PBEsol run on orthorhombic TbCoO3, (1 0 0)-oriented surface, 5.5 Å film finished: surface energy = 1.3 J/m²
vdW-DF-cx run on KPF6 (R-3), (11-20)-oriented surface, 7.3 Å film (remark: doubtful: it includes the strain energy of another functional's geometry) finished: surface energy = 0.3 J/m²
EAM (force field) run on Au3Cu (P6_3/mmc), (0001)-oriented surface, 11.7 Å film finished: surface energy = 1.3 J/m²
PBEsol run on Ca3Au9Sn2 (C2/m), (0 1 0)-oriented surface, 10.4 Å film finished: surface energy = 1.0 J/m²
PET-OMAD-S (machine-learned potential) run on WRh3 (P6_3/mmc), (10-11)-oriented surface, 9.6 Å film finished: surface energy = 2.9 J/m²
PBEsol run on CaAg4ZnGa2 (R-3m), (10-10)-oriented surface, 5.1 Å film finished: surface energy = 0.7 J/m²
HSE06 run on SrCuSF (P4/nmm), (100) surface, 17.5 Å film finished: surface energy = 0.6 J/m²
mBEEF run on ordered In0.5Al0.5S (Ima2), (0 1 0)-oriented surface, 18.0 Å film (remark: doubtful: it includes the strain energy of another functional's geometry) finished: surface energy = 0.3 J/m²